First-principles data

Task: estimate the DFT (r2SCAN) result for CaCr4S8 (space group R-3m).
Answer: worst-axis ρ_0λ 102 ×10⁻¹⁶ Ω m² and spin polarization of the current 90 %